When an In atom (bonded to 6 O; 2.64 Å from the defect) at interstitial H (charge +1; as a hydroxyl; nearest metals Zn at 2.4 Å, Zn at 2.4 Å, In at 2.6 Å, Zn at 2.7 Å and In at 2.9 Å) in a-InGaZnO4 model prepared by cooling at 3 K/ps is calculated with DFT (r2SCAN) (remark: not checked against measurements; a learned potential made the glass; without the cell's charged background, about 0.2 eV higher per unit of positive charge; with the core hole its sign may differ), the initial-state In 1s core-level binding energy shift relative to the In average in the defect-free film is -0.41 eV and the initial-state In 1s core-level binding energy shift relative to the same atom in the defect-free structure is 0.20 eV. We ran DFT (r2SCAN) on an In atom (bonded to 6 O; 2.29 Å from the defect) at an O vacancy (charge +2; the missing O was bonded to 2 In and 1 Zn; nearest metals Zn at 2.0 Å, In at 2.3 Å, In at 2.6 Å, Ga at 3.2 Å and Zn at 3.3 Å) in amorphous In-Ga-Zn oxide (In:Ga:Zn = 3:1:2) (remark: not checked against measurements; a learned potential made the glass; without the cell's charged background, about 0.2 eV higher per unit of positive charge; with the core hole its sign may differ) and found that its initial-state In 1s core-level binding energy shift relative to the In average in the defect-free film is 0.28 eV and its initial-state In 1s core-level binding energy shift relative to the same atom in the defect-free structure is 0.45 eV. We ran DFT (r2SCAN) on an In atom (with a share of the trapped electrons; neighbours O at 2.10, 2.15 and 2.23 Å; nearest metal Zn at 2.78 Å; 1.76 Å from the defect) at an O vacancy (charge 0; the missing O was bonded to 1 In and 2 Zn; nearest metals In at 1.8 Å, Zn at 1.8 Å, Zn at 2.2 Å, Zn at 2.8 Å and In at 3.4 Å) in amorphous indium gallium zinc oxide with an atomic ratio of In:Ga:Zn = 1:1:2 (remark: not checked against measurements; a learned potential made the glass; with the core hole its sign may differ) and found that its initial-state In 1s core-level binding energy shift relative to the In average in the defect-free film is 0.19 eV and its initial-state In 1s core-level binding energy shift relative to the same atom in the defect-free structure is 0.31 eV. When an In atom (neighbours O at 2.03, 2.06, 2.06 and 2.11 Å; nearest metal Zn at 3.15 Å; 2.37 Å from the defect) at an O vacancy (charge +2; the missing O was bonded to 3 In and 1 Ga; nearest metals In at 2.2 Å, In at 2.4 Å, Ga at 2.6 Å, In at 2.8 Å and In at 3.8 Å) in amorphous indium gallium zinc oxide with an atomic ratio of In:Ga:Zn = 4:1:1 is calculated with DFT (r2SCAN) (remark: not checked against measurements; a learned potential made the glass; without the cell's charged background, about 0.2 eV higher per unit of positive charge; with the core hole its sign may differ), the initial-state In 1s core-level binding energy shift relative to the In average in the defect-free film is 0.90 eV and the initial-state In 1s core-level binding energy shift relative to the same atom in the defect-free structure is 0.64 eV. When an In atom (bonded to 5 O; 3.90 Å from the defect) at an O vacancy holding two H (charge 0; as two H on metals; the missing O was bonded to 1 In, 1 Ga and 2 Zn; nearest metals In at 1.9 Å, Ga at 2.0 Å, Zn at 2.1 Å, Zn at 2.2 Å and Zn at 3.6 Å) in amorphous In-Ga-Zn oxide (In:Ga:Zn = 2:1:1) is calculated with DFT (r2SCAN) (remark: not checked against measurements; a learned potential made the glass; with the core hole its sign may differ), the initial-state In 1s core-level binding energy shift relative to the In average in the defect-free film is 0.14 eV and the initial-state In 1s core-level binding energy shift relative to the same atom in the defect-free structure is 0.04 eV. We ran DFT (r2SCAN) on an In atom (bonded to 5 O; 2.63 Å from the defect) at interstitial H (charge +1; as a hydroxyl; nearest metals Ga at 2.6 Å, In at 2.6 Å, In at 2.6 Å, In at 3.0 Å and Zn at 3.2 Å) in amorphous indium gallium zinc oxide with an atomic ratio of In:Ga:Zn = 3:1:1 (remark: not checked against measurements; a learned potential made the glass; without the cell's charged background, about 0.2 eV higher per unit of positive charge; with the core hole its sign may differ) and found that its initial-state In 1s core-level binding energy shift relative to the In average in the defect-free film is 0.07 eV and its initial-state In 1s core-level binding energy shift relative to the same atom in the defect-free structure is 0.06 eV. When an In atom (bonded to 6 O; 3.67 Å from the defect) at an O vacancy (charge +2; the missing O was bonded to 2 In and 1 Ga; nearest metals In at 2.4 Å, In at 2.5 Å, Ga at 3.0 Å, In at 3.2 Å and Ga at 3.4 Å) in non-crystalline In-Ga oxide of metal composition In:Ga = 3:1 is calculated with DFT (r2SCAN) (remark: not checked against measurements; a learned potential made the glass; without the cell's charged background, about 0.2 eV higher per unit of positive charge; with the core hole its sign may differ), the initial-state In 1s core-level binding energy shift relative to the In average in the defect-free film is 0.11 eV and the initial-state In 1s core-level binding energy shift relative to the same atom in the defect-free structure is 0.08 eV. When an In atom (bonded to 4 O; 3.84 Å from the defect) at an O vacancy (charge 0; the missing O was bonded to 3 In; nearest metals In at 1.7 Å, In at 2.0 Å, In at 2.6 Å, In at 3.8 Å and In at 3.8 Å) in In2O3 with an amorphous structure is calculated with DFT (r2SCAN) (remark: not checked against measurements; a learned potential made the glass; it may ionize in a larger cell; with the core hole its sign may differ), the initial-state In 1s core-level binding energy shift relative to the In average in the defect-free film is 0.43 eV and the initial-state In 1s core-level binding energy shift relative to the same atom in the defect-free structure is 0.10 eV. When an In atom (bonded to 5 O; to 6 O without the defect; 2.47 Å from the defect) at an O vacancy (charge 0; the missing O was bonded to 1 In, 1 Ga and 1 Zn; nearest metals Zn at 1.5 Å, Ga at 1.6 Å, In at 2.5 Å, Ga at 3.1 Å and Ga at 3.1 Å) in amorphous indium gallium zinc oxide with an atomic ratio of In:Ga:Zn = 1:3:2 is calculated with DFT (r2SCAN) (remark: not checked against measurements; a learned potential made the glass; with the core hole its sign may differ), the initial-state In 1s core-level binding energy shift relative to the In average in the defect-free film is 0.42 eV and the initial-state In 1s core-level binding energy shift relative to the same atom in the defect-free structure is 0.36 eV. When an In atom (bonded to 5 O; 3.90 Å from the defect) at an O vacancy holding one H (charge +1; as H on metal; the missing O was bonded to 4 In; nearest metals In at 2.1 Å, In at 2.2 Å, In at 2.6 Å, In at 3.0 Å and In at 3.5 Å) in non-crystalline In-Zn oxide of metal composition In:Zn = 2:1 is calculated with DFT (r2SCAN) (remark: not checked against measurements; a learned potential made the glass; without the cell's charged background, about 0.2 eV higher per unit of positive charge; with the core hole its sign may differ), the initial-state In 1s core-level binding energy shift relative to the In average in the defect-free film is 0.17 eV and the initial-state In 1s core-level binding energy shift relative to the same atom in the defect-free structure is -0.12 eV. When an In atom (bonded to 6 O; 3.73 Å from the defect) at an O vacancy holding one H (charge +1; as H on metal; the missing O was bonded to 4 In; nearest metals In at 2.1 Å, In at 2.1 Å, In at 2.4 Å, In at 2.5 Å and In at 3.6 Å) in non-crystalline In-Zn oxide of metal composition In:Zn = 1:1 is calculated with DFT (r2SCAN) (remark: not checked against measurements; a learned potential made the glass; without the cell's charged background, about 0.2 eV higher per unit of positive charge; with the core hole its sign may differ), the initial-state In 1s core-level binding energy shift relative to the In average in the defect-free film is 0.11 eV and the initial-state In 1s core-level binding energy shift relative to the same atom in the defect-free structure is 0.08 eV. We ran DFT (r2SCAN) on an In atom (bonded to 4 O; 3.52 Å from the defect) at an O vacancy (charge 0; the missing O was bonded to 3 In; nearest metals In at 1.8 Å, In at 1.8 Å, In at 3.0 Å, In at 3.2 Å and In at 3.5 Å) in amorphous indium gallium zinc oxide with an atomic ratio of In:Ga:Zn = 10:1:1 (remark: not checked against measurements; a learned potential made the glass; with the core hole its sign may differ) and found that its initial-state In 1s core-level binding energy shift relative to the In average in the defect-free film is 0.53 eV and its initial-state In 1s core-level binding energy shift relative to the same atom in the defect-free structure is -0.12 eV. When an In atom (bonded to 5 O; 3.86 Å from the defect) at an O vacancy holding one H (charge -1; as H on metal; the missing O was bonded to 1 In, 1 Ga and 1 Zn; nearest metals In at 2.0 Å, Zn at 2.1 Å, Ga at 2.6 Å, Ga at 3.2 Å and Zn at 3.5 Å) in amorphous indium gallium zinc oxide with an atomic ratio of In:Ga:Zn = 1:2:1 is calculated with DFT (r2SCAN) (remark: not checked against measurements; a learned potential made the glass; metals trap two of the electrons, and in HSE06 such forms are almost never as stable as charge +1; includes a lasting rearrangement of the glass; without the cell's charged background, about 0.2 eV higher per unit of positive charge; with the core hole its sign may differ), the initial-state In 1s core-level binding energy shift relative to the In average in the defect-free film is 0.55 eV and the initial-state In 1s core-level binding energy shift relative to the same atom in the defect-free structure is 0.20 eV.